{"compound": "Mg3Pt12Cu", "space_group": "P4/mmm", "method": "r²SCAN", "colour CIELAB (L*)": 85, "colour CIELAB (a*)": 1, "colour CIELAB (b*)": 3, "colour CIELAB (C*)": 3}